With LDA, we obtain for Ba1 Cu1 Ga1 Pd1 (R3m) (remark: doubtful: it includes the strain energy of another functional's geometry) a formation energy of -0.44 eV atom⁻¹.
With PBEsol, we obtain for B1 Co1 (I41/amd) a formation energy of -0.43 eV atom⁻¹.